DFT results

Compound  Space group  System  Theory  Remark  Result
NiTe  R3m  -  DFT-LDA  -  density of electronic states g(E) within roughly 0.4 eV on either side of the Fermi level 0.580 states/eV per atom
cubic intermetallic NbWCo4  F-43m, #216  -  RPA@PBEsol  doubtful: it includes the strain energy of another functional's geometry  mixing enthalpy with respect to Fd-3m NbCo2 and Fd-3m WCo2 11.13 meV per atom
monoclinic rubidium nickel oxide Rb4NiO4  C2/m, #12  -  DFT (PBEsol)  without LO-TO splitting  highest Γ-point phonon frequency 598 cm⁻¹
monoclinic NbMo2S2Se4  Cm, #8  sheet, 2L  HSE12s  -  density of electronic states g(E) within roughly 0.2 eV on either side of the Fermi level 0.363 states/eV per atom